First-principles data

Q: What does PBEsol, with HSE06's band energies give for CdSiP2 (space group I-42d)?
A: The p-type weighted mobility μp(md*/m0)^(3/2) is 86 cm2/V·s and the μp in the basal plane of a uniaxial (tetragonal, trigonal or hexagonal) crystal is 240 cm2/V·s.

Q: What does PBEsol, with HSE06's band energies give for chalcopyrite ZnGeP2?
A: The p-type weighted mobility μp(md*/m0)^(3/2) is 150 cm2/V·s and the μp in the basal plane of a uniaxial (tetragonal, trigonal or hexagonal) crystal is 430 cm2/V·s.

Task: estimate the PBEsol, with HSE06's band energies result for corundum-type In2O3 (space group R-3c).
Answer: p-type weighted mobility μp(md*/m0)^(3/2) 240 cm2/V·s and μp in the basal plane of a uniaxial (tetragonal, trigonal or hexagonal) crystal 3 cm2/V·s

Q: What does PBEsol, with HSE06's band energies give for K3Ag3P2 (space group R-3m)?
A: The p-type weighted mobility μp(md*/m0)^(3/2) is 28 cm2/V·s and the μp in the basal plane of a uniaxial (tetragonal, trigonal or hexagonal) crystal is 34 cm2/V·s.